With r2SCAN+D3(BJ), we obtain for a sheet of Hf₃Zr₂Se₁₀ (C2/m, No. 12) (2 layers) an energy of cleavage of 0.38 J/m². Calculations on a sheet of TeSe2 (R-3m) (1 layer) with LDA yield an energy of cleavage of 0.25 J/m². With r2SCAN+rVV10, we obtain for a sheet of h-BN (P63/mmc) (5 layers) an energy of cleavage of 0.41 J/m². Calculations on a sheet of ZrNb₂Te₆ (C2/m, No. 12) (1 layer) with r2SCAN+D3(BJ) (remark: doubtful: the reference from which the result counts may be unsound) yield an energy of cleavage of 0.38 J/m². Calculations on a sheet of SbSe2 (C2/m) (1 layer) with HSE06+D3 yield an energy of cleavage of 0.27 J/m². Calculations on a sheet of LaTlI (P-3m1) (1 layer) with HSE06+D3 yield an energy of cleavage of 0.15 J/m². With rVV10, we obtain for a sheet of Mo2SSe2Te (Cm) (2 layers) an energy of cleavage of 0.45 J/m². Calculations on a sheet of In₃GaSe₂S₂ (Pm, No. 6) (1 layer) with rev-vdW-DF2 yield an energy of cleavage of 0.25 J/m². Calculations on a sheet of In₇GaSe₅S₃ (Pm, No. 6) (2 layers) with rVV10 yield an energy of cleavage of 0.33 J/m². With r2SCAN+D3(BJ), we obtain for a sheet of 2H-MoSSe (3 layers) an energy of cleavage of 0.52 J/m². Calculations on a sheet of ScOCl (Pmmn, No. 59) (2 layers) with r2SCAN+D3(BJ) yield an energy of cleavage of 0.23 J/m². Calculations on a sheet of Sn5S2Se8 (C2/m) (2 layers) with HSE06+D3 yield an energy of cleavage of 0.22 J/m².